| crystal | symmetry | case | method | remark | result |
|---|---|---|---|---|---|
| ScGaAl2N4 | Pm | - | r2SCAN | - | ΔHf -1.38 eV per atom |
| GeSb2Se4 | - | sheet | LDA | doubtful: the gap is so narrow that the bands may be crossed or inverted | calculated E_gap 0.02 eV |
| MnFe2 | C2/m | - | MACE-MPA-0 (machine-learned potential) | doubtful | ΔHf 0.07 eV per atom |
| rhombohedral lanthanum chromite | - | +0.75% uniaxial strain along [0001] | PBEsol | - | magnetic moment per atom 0.00 μ_B/atom |
| CaSn2CdO4 | Pm | - | LDA | - | d_min(O–first shell) 2.040 angstrom; distance from O to its farthest first-shell neighbor 2.804 angstrom |
| BiFeO3 (bismuth ferrite) | R3c | -0.5% biaxial strain in the (0001) plane | PBEsol | not the ground state | lattice strain Δd/d0 of the (0001) planes 0.589 % |
| ScInGaN3 | P-3m1 | - | PET-OMAD-S (machine-learned potential) | - | Hill shear modulus 102.7 GPa; E_VRH 260.9 GPa; elastic stiffness coefficient c11 356.9 GPa; elastic stiffness coefficient c12 132.2 GPa; elastic stiffness coefficient c13 86.62 GPa; elastic stiffness coefficient c33 379.5 GPa |
| Cs2Mg5Sn3 | I4/mmm | - | rSCAN | doubtful | DOS within ~0.2 eV of EF 0.207 states/eV per atom |